Calculated properties

Within rev-vdW-DF2, MoCl2 [Cmce] (remark: on a k-mesh that can miss the band edges) is found to have a theoretical bandgap energy of 2.5 eV.

Within HSE06 on r2SCAN+rVV10 geometries, vacancy-compensated La-doped Hf0.5Zr0.5O2 in the antipolar Pbca structure, 6.25% La on cation sites, 1.56% V_O on O sites (on a (111) polar-phase template at -3% epitaxial strain, in its own energetically favored orientation, one Hf15Zr15La2O63 quasirandom configuration) (remark: not checked against measurements) is found to have a theoretical bandgap energy (counting any defect levels) of 5.0 eV.

Ga-doped wurtzite Al0.67Sc0.33N with Ga on 8.33% of cation sites ((0001) thin film, +1% epitaxial strain, one Al28Sc16Ga4N48 SQS supercell, lowest unconstrained path found for ferroelectric switching of 48 f.u.) was studied in HSE06 on r2SCAN+rVV10 geometries, where its theoretical bandgap energy (at the transition state) equals 4.0 eV.

Within HSE06 on r2SCAN+rVV10 geometries, orthorhombic Pca21 ZrO2 in which La takes 12.5% of the metal sites by filling one adjacent metal plane after another normal to the a axis and 3.12% of the O atoms are removed to balance the charge (Pbcm-mediated uniform switching, O displaced through the metal planes, Zr28La4O62 supercell, no external stress) (remark: a more distorted form of the stress-free polar phase is lower; includes an atom's hop to another site) is found to have a theoretical bandgap energy (at the transition state) of 4.6 eV.